{"compound": "low-density amorphous InGaZnO4 (4.75 g/cm³)", "system": "O atom (bonded to 2 In and 2 Zn at 1.98 to 2.16 Å), defect-free, melt-quenched sample 6", "method": "r2SCAN with semicore states", "remark": "such values missed their lab check; a learned potential made the glass", "¹⁷O quadrupole coupling C_Q (eQV_zz/h) [MHz]": 2.11}